Calculated properties

TaVS5 (space group Pm), at 6 GPa by GGA-PBE => crystal density 4.864 g cm⁻³, avg. NN distance rNN 2.283 Å, smallest first-neighbour distance of tantalum 2.336 Å, distance from Ta to its farthest first-shell neighbor 2.655 Å, change in cell volume -14.36 %
WTaS3Se (space group P3m1) by PBE+D3(BJ) => crystal density 8.004 g cm⁻³, avg. NN distance rNN 2.458 Å, lattice parameter a 3.259 Å, c 12.18 Å, ⟨dNN⟩ (Ta site, 6-fold coordination) 2.457 Å
Pt1 S2 Se2 Ti1 (space group #10) by PBE+D3(BJ) => crystal density 6.531 g cm⁻³, avg. NN distance rNN 2.458 Å, lattice parameter a 5.659 Å, cell length b 3.545 Å, c 5.909 Å, lattice parameter β (conventional cell) 94.09 degrees
Br1 Co1 S1 (space group #59) by rVV10 => crystal density 4.711 g cm⁻³, avg. NN distance rNN 2.322 Å, lattice parameter a 3.442 Å, cell length b 4.471 Å, c 7.829 Å, ⟨dNN⟩ (Co site, 6-fold coordination) 2.334 Å
Mn2 Se3 (space group #148) by GGA-PBEsol => crystal density 6.565 g cm⁻³, avg. NN distance rNN 2.437 Å, lattice parameter a 6.101 Å, c 16.33 Å, ⟨dNN⟩ (Se site, 4-fold coordination) 2.438 Å
C1 Si6 Sn1 (space group #160) by GGA-PBE => crystal density 3.249 g cm⁻³, avg. NN distance rNN 2.180 Å, lattice parameter a 7.530 Å, c 9.344 Å, ⟨dNN⟩ (C site, 4-fold coordination) 2.091 Å
Sc3BiO6 (space group R32), R3 order with 38% unlike pairs by GGA-PBEsol => crystal density 5.843 g cm⁻³, avg. NN distance rNN 2.098 Å, lattice parameter a 5.501 Å, c 28.62 Å
K2 La2 O10 Zr3 (space group #139) by GGA-PBE => crystal density 4.961 g cm⁻³, avg. NN distance rNN 2.181 Å, lattice parameter a 4.101 Å, c 31.44 Å, average first-shell bond length around the Zr site 2.026 Å
Ba3 Sr1 Te4 (space group #221), +1% axial strain in the [110] direction by GGA-PBEsol => crystal density 5.156 g cm⁻³, avg. NN distance rNN 3.433 Å, smallest first-neighbour distance of barium 3.433 Å, distance from Ba to its farthest first-shell neighbor 3.442 Å, mean strain normal to the load axis -0.313 %
TlBi (space group P4/mmm) by GGA-PBEsol => crystal density 11.52 g cm⁻³, avg. NN distance rNN 3.402 Å, lattice parameter a 3.402 Å, c 5.146 Å, ⟨dNN⟩ (Tl site, 12-fold coordination) 3.483 Å
Al2 In1 Sb3 (space group #8) by GGA-PBEsol => crystal density 4.776 g cm⁻³, avg. NN distance rNN 2.691 Å, lattice parameter a 16.47 Å, cell length b 4.432 Å, c 10.58 Å, lattice parameter β (conventional cell) 105.9 degrees
Al3 In3 N4 P2 (space group #38) by PBE+D3(BJ) => crystal density 4.661 g cm⁻³, avg. NN distance rNN 2.105 Å, lattice parameter a 4.402 Å, cell length b 3.555 Å, c 24.73 Å, average first-shell bond length around the In site 2.239 Å
ZrTi3S8 (space group P-4m2) by r²SCAN => crystal density 3.193 g cm⁻³, avg. NN distance rNN 2.397 Å, lattice parameter a 4.898 Å, c 10.65 Å, ⟨dNN⟩ (S site, 3-fold coordination) 2.450 Å
Ge2 S1 Se1 (space group #38) by rev-vdW-DF2 => crystal density 4.922 g cm⁻³, avg. NN distance rNN 2.457 Å, lattice parameter a 3.966 Å, cell length b 3.949 Å, c 11.04 Å, average first-shell bond length around the Ge site 2.686 Å
Cr2 Mo1 N4 W1 (space group #156), P3m1-ordered, unlike-pair fraction 4% by GGA-PBE => crystal density 9.943 g cm⁻³, avg. NN distance rNN 2.087 Å, lattice parameter a 2.781 Å, c 21.93 Å
Al4 C2 Ge1 (space group #160) by GGA-PBE => crystal density 3.303 g cm⁻³, avg. NN distance rNN 2.137 Å, lattice parameter a 3.227 Å, c 34.21 Å, ⟨dNN⟩ (Ge site, 4-fold coordination) 2.944 Å
Ga1 In1 P1 Sb1 (space group #119) by GGA-PBE => crystal density 4.973 g cm⁻³, avg. NN distance rNN 2.566 Å, lattice parameter a 8.587 Å, c 12.22 Å
Cd3 Ta1 (space group #221) by GGA-PBEsol => crystal density 11.46 g cm⁻³, avg. NN distance rNN 2.983 Å, lattice parameter a 4.218 Å, ⟨dNN⟩ (Ta site, 12-fold coordination) 2.983 Å
C4 Ta1 Ti1 V2 (space group #12) by GGA-PBEsol => crystal density 8.183 g cm⁻³, avg. NN distance rNN 2.086 Å, lattice parameter a 9.955 Å, cell length b 3.010 Å, c 5.210 Å, lattice parameter β (conventional cell) 100.1 degrees
N2 Ti1 Zr1 (space group #5) by GGA-PBEsol => crystal density 6.533 g cm⁻³, avg. NN distance rNN 2.142 Å, lattice parameter a 5.388 Å, cell length b 9.326 Å, c 5.384 Å, lattice parameter β (conventional cell) 109.6 degrees
Cd3 S1 Se2 (space group #139) by GGA-PBEsol => crystal density 6.766 g cm⁻³, avg. NN distance rNN 2.737 Å, lattice parameter a 3.935 Å, c 16.71 Å, ⟨dNN⟩ (Cd site, 6-fold coordination) 2.784 Å
BiTaBr8 (space group P2/m) by PBE+D3(BJ) => crystal density 5.337 g cm⁻³, avg. NN distance rNN 2.585 Å, lattice parameter a 6.211 Å, cell length b 7.649 Å, c 6.747 Å, lattice parameter β (conventional cell) 92.56 degrees
Hg3 O14 Pb3 Sb2 W1 (space group #150) by GGA-PBE => crystal density 7.243 g cm⁻³, avg. NN distance rNN 2.012 Å, lattice parameter a 9.288 Å, c 5.753 Å, ⟨dNN⟩ (Hg site, 4-fold coordination) 2.263 Å
HfZrSi2O8 (space group I-4m2) by GGA-PBEsol => crystal density 5.795 g cm⁻³, avg. NN distance rNN 1.713 Å, lattice parameter a 6.600 Å, c 5.972 Å, ⟨dNN⟩ (Zr site, 8-fold coordination) 2.195 Å